Simulation summary

| Crystal | Space group | System | Theory | Remark | Result | expt. |
|---|---|---|---|---|---|---|
| LiNa3S4Zn2 | No. 44 | under uniaxial strain of +0.8% in the [100] direction | PBEsol | - | V/N 20 A^3/atom | - |
| CSi | No. 44 | - | HSE06 | - | theoretical min. direct gap 2.697 eV | CSi (cubic, F-43m): smallest direct gap = 6.0 eV (300 K) |
| FeISb | No. 31 | - | PBE | - | hole effective mass (harmonic mean over directions) 1.010 m_e | - |
| NiPd | R-3m | - | SevenNet-l3i5 (machine-learned potential) | - | V/N 13 A^3/atom | - |
| Ge2NiPd2Ru | No. 115 | +1% biaxial strain parallel to (001) | PW91 | - | electronic DOS in a window of about ±0.2 eV centered on the Fermi energy 0.761 states/eV per atom | - |
| HgSe2 | No. 205 | - | LDA | - | theoretical energy gap 0.0 eV | - |
| AgCl6Cs2Y | No. 123 | - | SCAN | - | hole effective mass (harmonic mean over directions) 0.565 m_e | - |
| VS2 | - | sheet, -2.4% biaxial strain in its plane | r2SCAN | doubtful | WF 5.5 eV | - |
| Ge3Ni5 | No. 15 | under uniaxial strain of +1% in the [001] direction | PET-OMAD-S (machine-learned potential) | - | energy difference ΔE with respect to the unstrained lattice 0.525 meV atom⁻¹; tension-positive uniaxial stress 1.457 GPa | - |
| HfPPtSi | No. 129 | - | LDA | - | electronic DOS in a window of about ±0.2 eV centered on the Fermi energy 0.427 states/eV per atom | - |
| GaP | P63mc | on the lattice of InP | PBE | doubtful | isotropic shear modulus μ (Hill approximation) 32.25 GPa; E_Hill 61.56 GPa; C11 63.51 GPa; C12 -1.73 GPa; C13 -5.70 GPa; C33 68.52 GPa | unstrained GaP (F-43m): shear modulus = 56.5 GPa, Young's modulus = 139 GPa (polycrystal, 298 K) |
| C2Si | P3m1 | - | GW (G0W0@PBE) | - | theoretical energy gap 2.2 eV | - |
| AlGaN2 | No. 166 | pressure: 6 GPa | HSE06@PBE | - | theoretical energy gap 3.8 eV | - |
| Pb4S2SeTe | No. 6 | - | rVV10 | without LO-TO splitting | maximum zone-center phonon frequency (no LO-TO splitting) 189 cm^-1 | - |
| HfTa2ZrSi4 | Pmm2 | -2% biaxial strain in the (001) plane | PBEsol | - | theoretical energy gap 0.0 eV | - |
| C2N2Nb3V | No. 8 | - | r2SCAN | - | electronic DOS in a window of about ±0.2 eV centered on the Fermi energy 0.541 states/eV per atom | - |
| CuPt-ordered GaInP2 | No. 160 | - | PBE | - | V/N 24 A^3/atom | - |
| RuCo6Ni | Pm | -1.5% uniaxial strain along [001] | MACE-MPA-0 (machine-learned potential) | - | V/N 11 A^3/atom | - |
| LiNaSe2 | No. 194 | constrained to the NaLiS2 lattice | LDA | doubtful: the gap is so narrow that the bands may be crossed or inverted | theoretical energy gap 0.1 eV | - |
| O2Si | No. 20 | - | r2SCAN | doubtful | hole effective mass (harmonic mean over directions) 2.609 m_e | - |
| GeO2Sn | No. 8 | - | LDA | - | me* 0.43 m_e | - |
| AlNbO4 | No. 30 | -1.5% biaxial strain parallel to (100) | PBEsol | - | theoretical energy gap 3.1 eV | - |
| AlGaPSb | Pm | - | PBEsol | - | V/N 24 A^3/atom | - |
| Ag2As2Sr | No. 129 | constrained to the SrPt2As2 lattice | MS2 | doubtful | electronic DOS in a window of about ±0.2 eV centered on the Fermi energy 0.370 states/eV per atom | - |